Simulation summary

Sb<sub>2</sub>Se<sub>3</sub> (space group P2<sub>1</sub>/m), arsenic substitutional on selenium (site 3 of 3), site fraction 1/24 / SevenNet-l3i5 (machine-learned potential) (remark: doubtful: it relaxed to a cell whose proportions differ from the given one's by over 8%) / substitution energy E<sub>sub</sub> 0.8 eV